Calculated properties

DFT (PBEsol) gives polar orthorhombic (Pca21) Hf0.5Zr0.5O2 with Y on 12.5% of the cation sites and Ta on 12.5% of the cation sites (stress-free, one quasi-random Hf12Zr12Y4Ta4O64 cell, uniform polarization reversal with oxygen crossing the cation planes, through Pbcm) (remark: not checked against measurements) a ferroelectric switching barrier of 138.5 meV per formula unit, an energy difference between the reversed and initial states at fixed dopant positions of 0.0 meV per formula unit and a Ps = ΔP/2 along the c axis of 67.3 μC/cm2.